4H-silicon carbide, Si-Ti pair (Si_C–Ti_Si), 4H polytype, charge -1, spin 1/2, on the quasi-cubic site of C and the quasi-cubic site of Si, about Cs symmetry, nucleus: Si with 4 C at 1.83 to 1.90 Å, 3.23 Å from the atom with the most spin, mean of 2 alike; PBEsol on HSE06 geometries (remark: the isotropic part lacks core polarization); isotropic ²⁹Si hyperfine coupling a -28.2 MHz; axial ²⁹Si hyperfine coupling b (A∥ = a + 2b) -0.84 MHz
diamond cubic Si in Fd-3m, Te on Si's site next to interstitial F, charge 0, spin 1/2, about C3v symmetry, nucleus: Si with 4 Si at 2.35 to 2.36 Å, 5.79 Å from the atom with the most spin, mean of 6 alike; DD-PBE0 on HSE06 geometries (remark: the cell is far too small for this state; sensitive to the k-mesh; the isotropic part lacks core polarization); isotropic ²⁹Si hyperfine coupling a -17.9 MHz; axial ²⁹Si hyperfine coupling b (A∥ = a + 2b) -0.32 MHz
beta-silicon nitride, Y substituting for Si (Y_Si), charge -2, spin 1/2, about Cs symmetry, nucleus: Si with 4 N at 1.72 to 1.73 Å, 7.54 Å from the atom with the most spin; r²SCAN on HSE06 geometries (remark: this charge is never the stable one; the isotropic part lacks core polarization); isotropic ²⁹Si hyperfine coupling a -12.1 MHz; axial ²⁹Si hyperfine coupling b (A∥ = a + 2b) -0.61 MHz
zirconium orthosilicate in I41/amd, La-vacancy pair (La_Zr–v_O), charge 0, spin 1/2, about Cs symmetry, nucleus: Si with 3 O at 1.61 to 1.62 Å, with the most spin; PBEsol on HSE06 geometries (remark: this charge is never the stable one; the isotropic part lacks core polarization); isotropic ²⁹Si hyperfine coupling a -492 MHz; axial ²⁹Si hyperfine coupling b (A∥ = a + 2b) -38.7 MHz
Si2N2O in Cmc21, Mn on Si's site, charge -2, spin 5/2, about C1 symmetry, nucleus: Si with 1 O at 1.56 Å and 3 N at 1.75 Å, 3.13 Å from the atom with the most spin; HSE06 (remark: the isotropic part lacks core polarization); isotropic ²⁹Si hyperfine coupling a -4.91 MHz; axial ²⁹Si hyperfine coupling b (A∥ = a + 2b) -0.52 MHz